At the PBEsol level, a lone copper adatom at an A step on Cu(111) whose edge has germanium in every second site (remark: the added element's arrangement is assumed) shows an energy at the step's foot relative to the terrace of -0.684 eV. According to RPBE, a single Rh adatom at an A step (with a square microfacet) of Rh(111) has an energy at the step's foot relative to the terrace of -1.030 eV. At the PBEsol level, an isolated Ir adatom at an Mg-alloyed B-type step edge on Ir(111) (Mg in alternate edge sites) (remark: the adatom is metastable, as it's lower once it enters or rearranges the surface; the added element's arrangement is assumed) shows an energy at the step's foot relative to the terrace of -1.086 eV. According to r2SCAN+rVV10, a Ru monomer at a triangular-microfacet B step of Ru(0001) with every third edge atom replaced by Mg (remark: the adatom is metastable, as it's lower once it enters or rearranges the surface; the program warned about an electronic state; functionals disagree on its spin; the slab's magnetism may be an artefact; the added element's arrangement is assumed) has an energy at the step's foot relative to the terrace of -0.671 eV. According to PBEsol, a single Mo adatom at a close-packed step, with Cu in every second site of its edge, of Mo(110) (remark: the adatom is metastable, as it's lower once it enters or rearranges the surface; the added element's arrangement is assumed) has an energy at the step's foot relative to the terrace of -0.698 eV.